Calculated properties

* HfO₂ (#29), oxygen–oxygen complex (Oᵢ–Oᵢ), charge -1, spin 1/2, about C1 symmetry, nucleus: Hf with 7 O at 2.05 to 2.24 Å, 2.05 Å from the atom with the most spin: HSE06 hybrid DFT (remark: this charge is never the stable one; the electron may be partly the host's own; the isotropic part lacks core polarization) isotropic ¹⁷⁷Hf hyperfine coupling a -12.6 MHz, axial ¹⁷⁷Hf hyperfine coupling b (A∥ = a + 2b) -0.45 MHz
* MgZnSe₂ (#115), antimony at the magnesium position (Sb_Mg), chemically ordered alloy: r2SCAN+rVV10 distance from the Sb atom to its nearest neighbour, Se (charge -1) 2.74 Å, displacement of the Sb atom from the lattice site (charge -1) 0.89 Å
* gas-phase reaction RuCp2 + Si(OCH3)(OSiH3)3 → Ru(CH3O)Cp + Si(OSiH3)3(cyclo[CHCHCHCHCH]), second reactant: a molecular model of a methoxy group; surface modeled: silica: transition-state theory with Eckart tunneling on PW6B95-D3(BJ)//ωB97X-D3(BJ) (remark: not checked against measurements; another of the model's groups binds in the highest saddle, which may lie too low; a lower saddle may exist) log10 of the rate constant in cm³ molecule⁻¹ s⁻¹ (100 °C, high-pressure limit) -58.3, log10 of the rate constant in cm³ molecule⁻¹ s⁻¹ (200 °C, high-pressure limit) -49.6, log10 of the rate constant in cm³ molecule⁻¹ s⁻¹ (300 °C, high-pressure limit) -43.8, log10 of the rate constant in cm³ molecule⁻¹ s⁻¹ (400 °C, high-pressure limit) -39.7
* atomic H adsorbed on Al/Co-terminated CoAl(110) precovered with 3.3 PF3 per nm², 0.91 nm² cell: RPBE//rev-vdW-DF2 (remark: the same calculation in rev-vdW-DF2 missed its lab check on clean surfaces) formation energy (against H2(g)) -0.60 eV, change in adsorption energy from the clean surface (positive if weaker) 0.00 eV
* aqueous oxidation of the Si-Si bond of Si(OH)3-SiH2BH3⁻ (a cluster model of boron-doped silicon) by peracetic acid, microsolvated by 3 additional H2O, c(etchant) = 1 mol/L, oxidation in multiple steps: PBE0-D3(BJ)/SMD//B3LYP-D4 (remark: this method missed its lab check; the change with temperature is unreliable) log10 of the Eyring rate per bond in s⁻¹ (80 °C, 1 mol/L of etchant) -1.8
* InP (#216), substitutional Cu on the In site at the P-core undissociated 60° dislocation, Burgers vector 1/2⟨110⟩, line along ⟨110⟩, glide plane (111), core structure: glide set, with a 5/7 ring and a single period, one defect per 16.7 Å of line: r2SCAN meta-GGA (remark: this method missed its lab check in Si; the core shifts or is rebuilt, so it depends on the defects' spacing; includes the potential of a charged line, which depends on the cell) binding energy to the dislocation (positive if they attract, Fermi level 0.53 eV above the valence band) 1.60 eV, binding energy to the dislocation (positive if they attract, Fermi level 0.89 eV above the valence band) 0.44 eV
* CF₂ adsorbed at bare 4H-SiC (112̄0), molecularly adsorbed at 0.93 per nm²: HSE06-D3//r2SCAN+rVV10 (remark: the same calculation in r2SCAN+rVV10 missed its lab check; at best metastable, as a reacted form is lower in r2SCAN+rVV10) adsorption energy (negative if bound) -3.06 eV
* MFM capacitor at V = 0 (film: Pca21 Hf₀.₅Zr₀.₅O₂ (001), both electrodes: Mo (110)), 8 cation planes thick, ordered alloy, bcc Mo strained to fit the film, abrupt single-domain model, polarization counted from cubic fluorite, with W in place of the metal of the electrode's first plane at its top interface, at the bottom electrode: LDA on r2SCAN+rVV10 geometries (remark: the same calculation in r2SCAN+rVV10 missed its lab check; includes any change in the interface's bonding) change in the electron barrier on polarization switching (pointing away from the electrode minus toward it) -0.04 eV
* wurtzite GaN, calcium–vacancy complex (Ca_Ga–V_Ga), total spin moment of 2 μB in the +2 charge state and 1 μB in the +1 charge state: HISS (remark: the same atoms are lower as another defect; such barriers missed their lab check, and real ones can be far lower) Marcus capture barrier (electron capture at charge +2) 1.79 eV, classical capture barrier from the configuration-coordinate curves (hole capture at charge +1) 0.00 eV, Marcus capture barrier (hole capture at charge +1) 0.00 eV
* gallium zinc oxide (amorphous, 1 Ga per 5 Zn), Zn atom (bonded to 4 O; 3.46 Å from the defect) at interstitial H (charge -1; as H on metal; nearest metals Zn at 1.6 Å, Zn at 1.8 Å, Zn at 3.0 Å, Zn at 3.0 Å and Zn at 3.2 Å): LAK on r2SCAN geometries (remark: such values missed their lab check; a learned potential made the glass; usually not the lowest form at this charge) quadrupole coupling C_Q of ⁶⁷Zn 22.7 MHz
* rearranged, initially bare monoclinic ZrO₂(001) surface at an adsorbed HF coverage of 0.9 nm⁻², reaction HF(g) → HF(surface, split or whole), A = 1.07 nm² per surface cell: r2SCAN+rVV10 (remark: not checked against measurements) mean reaction energy (from zero up to this coverage) -2.75 eV
* gallium zinc oxide (amorphous, 1 Ga per 1 Zn), O atom (bonded to 1 Ga and 2 Zn; 3.79 Å from the defect) at interstitial H (charge -1; as a hydroxyl; nearest metals Zn at 2.4 Å, Zn at 2.4 Å, Zn at 2.5 Å, Zn at 2.6 Å and Ga at 2.7 Å): r2SCAN meta-GGA (remark: not checked against measurements; a learned potential made the glass; metals trap two of the electrons; includes a lasting rearrangement of the glass; without the cell's charged background, about 0.2 eV higher per unit of positive charge; with the core hole its sign may differ) initial-state O 1s binding-energy shift (relative to its element's mean in the defect-free film) -0.28 eV, initial-state O 1s binding-energy shift (relative to the same atom without the defect) 0.06 eV
* gallium zinc oxide (amorphous, 1 Ga per 2 Zn), Zn atom (bonded to 4 O; 3.82 Å from the defect) at interstitial H (charge -1; as a hydroxyl; nearest metals Zn at 2.4 Å, Zn at 2.4 Å, Ga at 2.5 Å, Zn at 2.9 Å and Zn at 3.1 Å): LAK on r2SCAN geometries (remark: such values missed their lab check; a learned potential made the glass; metals trap two of the electrons, and in HSE06 such forms are almost never as stable as charge +1; includes a lasting rearrangement of the glass; the sign means little, as η is near 1) quadrupole coupling C_Q of ⁶⁷Zn 17.0 MHz
* InGaZnO₄ (#10), vanadium at the gallium position, Ga and Zn ordered in rows, charge 0, spin 1, about Cs symmetry, nucleus: V with 5 O at 1.89 to 2.14 Å, part of the defect and with the most spin: HSE06 hybrid DFT (remark: transition-metal guests' couplings missed their lab check; the orbital term is left out, and may be large) isotropic ⁵¹V hyperfine coupling a -122 MHz, axial ⁵¹V hyperfine coupling b (A∥ = a + 2b) 34.4 MHz
* polar orthorhombic (Pca21) Hf₀.₂₅Zr₀.₇₅O₂ with Si on 6.25% of the cation sites, stress-free, Zr₂₃Hf₇Si₂O₆₄ SQS supercell, one configuration: r2SCAN+rVV10 (remark: a more distorted form of the stress-free polar phase is lower) effective coordination number of Si 5.2, mean bond length of Si 1.793 Å, effective coordination number of Zr 6.4, mean bond length of Zr 2.131 Å, effective coordination number of Hf 6.3, mean bond length of Hf 2.109 Å
* amorphous InGaZnO_x (In/Ga/Zn molar ratio 3/1/1), O atom (neighbours Ga at 1.82 Å (which has 4 O), Ga at 2.04 Å (6 O), In at 2.17 Å (4 O); 4.14 Å from the defect) at an O vacancy holding one H (charge 0; as H on metal; the missing O was bonded to 2 In and 2 Zn; nearest metals Zn at 1.9 Å, In at 2.3 Å, In at 2.3 Å, Zn at 2.5 Å and Zn at 3.1 Å): LAK on r2SCAN geometries (remark: not checked against measurements; a learned potential made the glass; it may ionize in a larger cell; this form is never the stable one in HSE06) isotropic ¹⁷O hyperfine coupling -87.0 MHz, principal ¹⁷O hyperfine value (smallest in size) -76.0 MHz, principal ¹⁷O hyperfine value (middle in size) -77.0 MHz, principal ¹⁷O hyperfine value (largest in size) -109 MHz